Calculated properties

Co<sub>2</sub>RhSc<sub>3</sub> (P4/mmm); DFT-PBEsol; spin polarisation near the Fermi level: 24.92 %; largest spin moment on one atom: 0.321 μB
Co<sub>2</sub>TiSi, (110)-oriented film, thickness ~8 Å, Rh replacing the outermost Co atoms; DFT-HSE06; spin polarisation near the Fermi level: 6.14 %
Ga<sub>2</sub>MnSbO<sub>8</sub> (Cmmm); r2SCAN+rVV10; spin polarisation near the Fermi level: 74.05 %; largest spin moment on one atom: 2.413 μB
Ga<sub>12</sub>FeY<sub>4</sub> (Im-3m), neutral Y vacancy, simulation box of 34 atoms; DFT-HSE06; spin polarisation near the Fermi level: -9.36 %; largest spin moment on one atom: 2.826 μB
V3Fe2 (P4/mmm); DFT-r2SCAN (remark: doubtful: two programs disagree under PBEsol); spin polarisation near the Fermi level: 20.04 %
(110)-oriented Au<sub>3</sub>TiMg<sub>2</sub> surface (P4/mmm), thickness t = 8.9 Å; mBEEF (remark: doubtful); spin polarisation near the Fermi level: 10.30 %
L12 CrCo3 (Pm-3m); DFT-r2SCAN (remark: doubtful: the cells may be in different spin or electronic states, so their differences needn't come from the stated change); spin polarisation near the Fermi level: 3.72 %; shear modulus (Hill average): 74.78 GPa; Young's modulus (Hill average): 172.7 GPa; elastic constant C11: 116.7 GPa; elastic constant C12: 66.73 GPa; elastic constant C44: 149.4 GPa
Rh2CeGe2 (I4/mmm, No. 139); DFT (LDA) (remark: doubtful); spin polarisation near the Fermi level: 49.69 %; largest spin moment on one atom: 0.489 μB [experimental value: ordered moment = 2.15 μB (for Ce)]